According to PBEsol, HfMoN₂ [P6̄m2] (P = 8 GPa) has a density of states within about 0.2 eV of the Fermi level of 0.365 states/eV per atom.
At the PBEsol level, YCoGa5 [P4/mmm] (on the lattice of UCoGa5) shows a density of states within about 0.2 eV of the Fermi level of 0.269 states/eV per atom.
At the HSE03 level, ScPt₂Ge [Cmcm] shows a density of states within about 0.2 eV of the Fermi level of 0.216 states/eV per atom.
According to HSE06+D3(BJ), AsTe₂ [R3̄m] (with the lattice vectors of AsSe₂) has a density of states within about 0.2 eV of the Fermi level of 0.406 states/eV per atom.